{"formula": "cubic intermetallic NbRh3", "sg": "Pm-3m", "case": "Sb_Nb center, 25% Sb doping", "xc": "r2SCAN", "length of lattice vector a [angstrom]": 3.882, "average nearest-neighbor distance at the 12-coordinate dopant site [angstrom]": 2.778, "change in cell volume per atom [%]": 1.202}
{"formula": "rhombohedral strontium manganese fluoride SrMnF6(11-20) surface", "sg": "R-3m", "case": "7.1 Å thick film", "xc": "HSE06", "electron affinity (EA) [eV]": 5.4}
{"formula": "orthorhombic indium gallium arsenide In2GaAs3(100) surface", "sg": "Cmc2_1", "case": "4.1 Å thick film", "xc": "r2SCAN+D3(BJ)", "calculated energy gap [eV]": 2.2}
{"formula": "monoclinic lanthanum yttrium arsenide LaY5As6", "sg": "C2/m", "case": "He_i (q = 0) center, 36 atoms/cell", "xc": "PBEsol", "density of electronic states g(E) within roughly 0.4 eV on either side of the Fermi level [states/eV per atom]": 0.119}
{"formula": "trigonal intermetallic Sr2Ca4La(11-20) surface", "sg": "P3m1", "case": "3.9 Å thick film", "xc": "PBEsol", "work function φ [eV]": 2.7}
{"formula": "orthorhombic BiSF", "sg": "Pnma", "xc": "HISS+SOC", "calculated energy gap [eV]": 2.4}
{"formula": "monoclinic Cd4HgS3Te2", "sg": "Cm", "xc": "HSE06", "calculated max. energy gap near EF [eV]": 0.356, "calculated highest occupied to lowest unoccupied eigenvalue gap [eV]": 0.356}
{"formula": "rhombohedral intermetallic Zr3Nb3Pt2", "sg": "R32", "xc": "PET-OMAD-S (machine-learned potential)", "speed of sound (shear waves, polycrystal) [km s⁻¹]": 2.523, "elastic Debye temperature θD [K]": 320.2}